Computed values

Cr2Mn2Fe2Si5 (space group Ibam)
functional: DFT-PBEsol
net magnetic moment: 0.00 μB/atom

La2V5Sb3 (space group R3m, no. 160)
functional: r²SCAN+rVV10
net magnetic moment: 0.00 μB/atom

ThCr2Si2-type SrCo2Si2
functional: DFT-r2SCAN
net magnetic moment: 0.00 μB/atom

FeAuSi2 (space group P4/mmm, no. 123)
functional: DFT-r2SCAN
net magnetic moment: 0.00 μB/atom

CaMgZr2N4 (space group R-3m, no. 166)
functional: DFT-r2SCAN
net magnetic moment: 0.00 μB/atom

Co9H7 (space group P-31m)
functional: DFT-r2SCAN
net magnetic moment: 0.35 μB/atom

CrTiN2 (space group R-3m)
functional: DFT-PBEsol
net magnetic moment: 0.51 μB/atom

Th4AuAs3 (space group R-3m, no. 166)
functional: r²SCAN+rVV10
net magnetic moment: 0.00 μB/atom

LiVWO6 (space group P-1)
functional: r²SCAN+rVV10
net magnetic moment: 0.00 μB/atom

BaHfSnTe5 (space group Pc)
functional: DFT-r2SCAN
net magnetic moment: 0.00 μB/atom

ZrSeS (space group P3m1, no. 156)
functional: r²SCANh
net magnetic moment: 0.00 μB/atom

Cu2CdGeTeSe3 (space group Cm)
functional: r²SCAN+rVV10
net magnetic moment: 0.00 μB/atom

BeB2O4 (space group P2_1/m, no. 11)
functional: DFT-r2SCAN
net magnetic moment: 0.00 μB/atom

SrAl2Sb2O7 (space group R32, no. 155)
functional: DFT-r2SCAN
net magnetic moment: 0.00 μB/atom

MnTi2GeO6 (space group P-3, no. 147)
functional: r²SCAN+U
net magnetic moment: 0.00 μB/atom

Sr3La3Al3Ti2ReO18 (space group Cm, no. 8)
functional: DFT-HSE06
net magnetic moment: 0.00 μB/atom

V4MnNiIrSn (space group R3m)
functional: DFT-r2SCAN
net magnetic moment: 0.00 μB/atom

La2MgSnTe6 (space group C2/m)
functional: r²SCAN+rVV10
net magnetic moment: 0.00 μB/atom

Sr2Th4H13 (space group Pmm2, no. 25)
functional: DFT-r2SCAN
net magnetic moment: 0.00 μB/atom

Co3Au (space group Pmmn, no. 59)
functional: DFT-r2SCAN
net magnetic moment: 1.45 μB/atom

SrZrN2 (space group P6_3/mmc, no. 194)
functional: DFT-r2SCAN
net magnetic moment: 0.00 μB/atom

Bi2Cu4Te3Se2 (space group R-3m)
functional: HSEsol
net magnetic moment: 0.00 μB/atom

MoMn4C2 (space group Cmcm, no. 63)
functional: DFT-r2SCAN
net magnetic moment: 0.00 μB/atom

TaPdGa (space group F-43m, no. 216)
functional: DFT-r2SCAN
net magnetic moment: 0.00 μB/atom